Computed values

La3MgCu3 in Cmcm by DFT (r2SCAN) -> bulk modulus K 50 GPa
Y5Fe2Te2 in Cmcm by r2SCAN+rVV10 -> bulk modulus K 63 GPa
LiIn2PSe2 in I-4m2 by r2SCAN+rVV10 -> bulk modulus K 45 GPa
MgV3O6 in P1 by r2SCAN+U -> bulk modulus K 103 GPa